[WC] AsBrCaSr [P4/mmm]: volume = 28.6 Å³ per atom
[PET-OMAD-S (machine-learned potential)] Cs2I6InNa [P4/mmm]: elastic constant C11 = 30.90 GPa, elastic constant C12 = 5.54 GPa, elastic constant C13 = 4.10 GPa, elastic constant C33 = 15.90 GPa, elastic constant C44 = -13.09 GPa
[CHGNet 0.3.0 (machine-learned potential)] cubic perovskite magnesium metastannate: volume = 13.1 Å³ per atom
[GGA-PBE] CaFeO6PbTa [F-43m], at 9 GPa (remark: doubtful): largest spin moment on one atom = 0.834 μB
[MACE-MPA-0 (machine-learned potential)] ordered Ga0.75Al0.25N [Amm2], -1% strain applied along the [010] axis: volume = 11.4 Å³ per atom
[GGA-PBEsol] MoO5W [Amm2]: density = 6.560 g/cm³, mean distance to the nearest neighbour = 1.891 Å, lattice constant a = 3.779 Å, lattice constant b = 3.718 Å, lattice constant c = 12.96 Å, mean distance from the Mo site to its 6 nearest neighbours = 1.965 Å
[GGA-PBE] LiNaNb2O6 [Cmmm]: energy of formation = -2.48 eV per atom
[SCAN] GaAlAsSb [P3m1]: volume = 26.1 Å³ per atom